DFT results

1. F2 I1 K1 O2 [Pca21], (100) facet, film thickness 8.3 Å: hybrid DFT (HSE06) calculated electronic band gap 5.72 eV